PtRhFeMg in F-43m, Zn_Rh center, 1/8 substitution; GGA-PBEsol; density of states within about 0.4 eV of the Fermi level 0.870 states/eV per atom; spin polarisation near the Fermi level -67.85 %; net spin moment of the cell 31.2 μB; largest spin moment on one atom 3.218 μB
AlTi3N2 MAX phase; HSE06 hybrid DFT; density of states within about 0.4 eV of the Fermi level 0.365 states/eV per atom
NbTiZrScC4 in Imma; r2SCAN+rVV10; density of states within about 0.4 eV of the Fermi level 0.164 states/eV per atom; energy of mixing from ScZr2NbC4 and ScTi2NbC4 in the Imma structure 38.81 meV/atom
Y8CTe3S3 in R-3m, Se_S center, 1/6 substitution; GAM; density of states within about 0.4 eV of the Fermi level 0.449 states/eV per atom
Ga8As3Sb5 in P1, Bi substituting for Sb (site 5 of 5), 1 in 10; r2SCAN meta-GGA; density of states within about 0.4 eV of the Fermi level 0.038 states/eV per atom
Heusler Fe2MnSi, In_Fe center, x_In = 12.5%; GGA-PBEsol; density of states within about 0.4 eV of the Fermi level 0.836 states/eV per atom; spin polarisation near the Fermi level 64.42 %; net spin moment of the cell 14.46 μB; largest spin moment on one atom 2.517 μB
In3Rh2Sc3 in P-62m, Zn_In center, 1/9 substitution; rev-vdW-DF2; density of states within about 0.4 eV of the Fermi level 0.633 states/eV per atom
Sc2IrCrO8 in Cmmm, neutral Sc vacancy, 24-atom cell; DFT-LDA; density of states within about 0.4 eV of the Fermi level 0.444 states/eV per atom; spin polarisation near the Fermi level 0.05 %; net spin moment of the cell 0.985 μB; largest spin moment on one atom 1.001 μB
PtY3Mg3Si2 in P-62m, neutral Si_i center, 27 atoms per supercell; GGA-PBEsol; density of states within about 0.4 eV of the Fermi level 0.392 states/eV per atom
Ta2W2S3Se5 in Pm; TM; density of states within about 0.4 eV of the Fermi level 0.371 states/eV per atom
Mo3WP6As2 in Cm, Sn_P center (site 2 of 6), 1/18 substitution; SOGGA; density of states within about 0.4 eV of the Fermi level 0.246 states/eV per atom
In4BaGe2 in P42/mnm, Sn_Ge center, 1/8 substitution; HSE06 hybrid DFT; density of states within about 0.4 eV of the Fermi level 0.418 states/eV per atom
Cu8YMg3 in Cm, Mn_Cu center (site 1 of 4), 1/24 substitution; HSE06 hybrid DFT; density of states within about 0.4 eV of the Fermi level 0.381 states/eV per atom; spin polarisation near the Fermi level 0.63 %; net spin moment of the cell 4.711 μB; largest spin moment on one atom 4.247 μB
Sc2As in P4/nmm; MS-B86bl; density of states within about 0.4 eV of the Fermi level 0.727 states/eV per atom
VTa2TiSi8 in C2, neutral Va_Si center (next to 2 Si, 4 Ta and 2 Ti), 36 atoms per supercell; GGA-PBEsol; density of states within about 0.4 eV of the Fermi level 0.424 states/eV per atom
BiPtCa4O in I4mm, Cl_O center, 1/5 substitution; optB88-vdW; density of states within about 0.4 eV of the Fermi level 0.337 states/eV per atom